{"compound": "diffusion of the Ni self-interstitial along the (110) twin boundary in MnP-type NiSi", "method": "DFT (PBEsol)", "remark": "not checked against measurements", "segregation energy relative to the same defect in bulk NiSi (negative = favourable) [eV]": -0.08}